Computed values

ordered Na₀.₅Li₀.₅GeTaO₅ (C2)
functional: DFT-r2SCAN
remark: doubtful: it includes the strain energy of another functional's geometry
ΔH_mix relative to NaGeTaO₅ (C2/c) and LiGeTaO₅ (C2/c): 17.40 meV/atom